Computed values

1. Al₄NAs₂P in R3m: HSE12s lowest optical phonon at the zone centre (negative if imaginary) 67.32 cm⁻¹
2. Ca₄AsP₁₁ in P1: DFT-r2SCAN lowest optical phonon at the zone centre (negative if imaginary) 61.63 cm⁻¹
3. Ba₂SrRuS₆ (barium strontium ruthenium sulfide) in R-3: MACE-MPA-0 (machine-learned potential) (remark: not the ground state) lowest optical phonon at the zone centre (negative if imaginary) -46.44 cm⁻¹
4. CaInVF₆ (calcium indium vanadium fluoride) in P312, ε_[0001] = -2.25%, uniaxial: HSEsol lowest optical phonon at the zone centre (negative if imaginary) 54.89 cm⁻¹
5. δ1-MoN, +3.6% [11-20]/[0001] shear strain: DFT (LDA) lowest optical phonon at the zone centre (negative if imaginary) 467.9 cm⁻¹
6. ε-Fe, biaxially strained by +1.5% in the (11-20) plane: PET-OMat-S (machine-learned potential) lowest optical phonon at the zone centre (negative if imaginary) 215.1 cm⁻¹
7. AgCuZnPbSe₄ in I-4: DFT (LDA) lowest optical phonon at the zone centre (negative if imaginary) 45.17 cm⁻¹
8. CaMg₂As₂O₈ in P-3: MACE-MPA-0 (machine-learned potential) lowest optical phonon at the zone centre (negative if imaginary) 63.80 cm⁻¹
9. BaCdO2 in P3121, on the lattice of BaZnO2: DFT-PBEsol lowest optical phonon at the zone centre (negative if imaginary) -38.48 cm⁻¹, mean electronic relative permittivity 4.946, long-wavelength refractive index (mean over directions) 2.224, birefringence (extraordinary less ordinary index) 0.008
10. Ta-Nb-Pt compound Ta₂Nb₂Pt in Cm, ε_[010] = +2.4%, uniaxial: DFT-PBEsol lowest optical phonon at the zone centre (negative if imaginary) 100.5 cm⁻¹
11. B₄N₂PAs in R3m: PET-MAD-S 1.6 (machine-learned potential) lowest optical phonon at the zone centre (negative if imaginary) 160.0 cm⁻¹
12. MoN2 in P63/mmc, at 5 GPa: DFT-PBEsol lowest optical phonon at the zone centre (negative if imaginary) 162.0 cm⁻¹, mean lattice thermal conductivity at 300 K 134.3 W/(m K), lattice thermal conductivity across the c axis at 300 K 129.1 W/(m K), lattice thermal conductivity along the c axis at 300 K 144.6 W/(m K), mean lattice thermal conductivity at 300 K with a single isotope of each element 194.1 W/(m K)
13. Cu₂HgGeS₂Te₂ in C2: MACE-MPA-0 (machine-learned potential) lowest optical phonon at the zone centre (negative if imaginary) 33.10 cm⁻¹
14. Zr-Rh-Co-Al compound ZrRhCoAl in F-43m: PET-OMat-S (machine-learned potential) (remark: not the ground state) lowest optical phonon at the zone centre (negative if imaginary) 169.0 cm⁻¹
15. CsRbLi4Br6 in C2/m: DFT-r2SCAN lowest optical phonon at the zone centre (negative if imaginary) -41.57 cm⁻¹, mean electronic relative permittivity 2.804, long-wavelength refractive index (mean over directions) 1.675
16. Cu₂ZnCdV₂O₈ in C2/m: DFT-r2SCAN lowest optical phonon at the zone centre (negative if imaginary) 41.18 cm⁻¹, mean electronic relative permittivity 6.115, long-wavelength refractive index (mean over directions) 2.473
17. Nb-Rh compound Nb₃Rh in Pm-3n: PET-OMat-S (machine-learned potential) lowest optical phonon at the zone centre (negative if imaginary) 117.3 cm⁻¹
18. K₂Li₂ThO₄ (potassium lithium thorium oxide) in C2/m: DFT-r2SCAN lowest optical phonon at the zone centre (negative if imaginary) 86.40 cm⁻¹, mean electronic relative permittivity 3.018, long-wavelength refractive index (mean over directions) 1.737
19. Sb₂AsS₂ in C2/m, external pressure of 1 GPa: rVV10 lowest optical phonon at the zone centre (negative if imaginary) 29.52 cm⁻¹
20. Cu2GeTe3 in Imm2, -2% biaxial strain in the (010) plane: DFT-PBEsol lowest optical phonon at the zone centre (negative if imaginary) 42.53 cm⁻¹
21. Fe-Au compound FeAu in P4/nmm: PET-OMat-S (machine-learned potential) lowest optical phonon at the zone centre (negative if imaginary) 77.22 cm⁻¹
22. Zr-Cd-In compound ZrCdIn₂ in P4/mmm: DFT-PBEsol lowest optical phonon at the zone centre (negative if imaginary) 106.1 cm⁻¹
23. BaCaBiBr (barium calcium bismuth bromide) in R-3m: DFT-PBEsol lowest optical phonon at the zone centre (negative if imaginary) 38.42 cm⁻¹, mean electronic relative permittivity 6.348, mean lattice thermal conductivity at 300 K 1.560 W/(m K), lattice thermal conductivity across the c axis at 300 K 1.507 W/(m K), lattice thermal conductivity along the c axis at 300 K 1.666 W/(m K), mean lattice thermal conductivity at 300 K with a single isotope of each element 1.565 W/(m K)
24. RuCoAl in Cmcm, +1.6% biaxial strain in the (001) plane: DFT-r2SCAN lowest optical phonon at the zone centre (negative if imaginary) 31.98 cm⁻¹